{"formula": "La3CsCCl6", "sg": "C2/m, no. 12", "xc": "r2SCAN+rVV10", "smallest carbon–carbon separation d_min [Å]": 1.43, "nearest-neighbour La–C distance [Å]": 2.35, "nearest-neighbour La–Cl distance [Å]": 2.86, "nearest-neighbour Cs–Cl distance [Å]": 3.53}
{"formula": "Cs3Rb4KCl8", "sg": "R-3m", "xc": "r2SCAN+rVV10", "nearest-neighbour Rb–Cl distance [Å]": 3.25, "nearest-neighbour K–Cl distance [Å]": 3.27, "nearest-neighbour Cs–Cl distance [Å]": 3.40}
{"formula": "Ca6Pd2N", "sg": "P21/c", "xc": "r2SCAN meta-GGA", "nearest-neighbour Ca–N distance [Å]": 2.39, "nearest-neighbour Ca–Pd distance [Å]": 2.89}
{"formula": "MgNi4Sn5", "sg": "C2/m", "xc": "r2SCAN meta-GGA", "nearest-neighbour Ni–Sn distance [Å]": 2.58, "nearest-neighbour Mg–Ni distance [Å]": 2.68}
{"formula": "InCdTl2Cl5", "sg": "Immm, no. 71", "xc": "r2SCAN+rVV10", "nearest-neighbour Cd–Cl distance [Å]": 2.51, "nearest-neighbour Tl–Cl distance [Å]": 3.12, "nearest-neighbour In–Cl distance [Å]": 3.60}
{"formula": "Rb4CdSb2", "sg": "R-3m", "xc": "r2SCAN+rVV10", "nearest-neighbour Cd–Sb distance [Å]": 2.65, "nearest-neighbour Rb–Sb distance [Å]": 3.64}
{"formula": "AgHg2Br6", "sg": "C2/c", "xc": "r2SCAN+rVV10", "nearest-neighbour Hg–Br distance [Å]": 2.47, "nearest-neighbour Ag–Br distance [Å]": 2.57}
{"formula": "Ti3Rh2Pt", "sg": "Cmmm", "xc": "r2SCAN meta-GGA", "nearest-neighbour Ti–Rh distance [Å]": 2.70, "nearest-neighbour Ti–Pt distance [Å]": 2.72}